Computed values

Compound & Space group & Theory & Cell volume per atom [A^3/atom] \\
\hline
BaAu3Si & I4mm & r²SCAN & 22.6 \\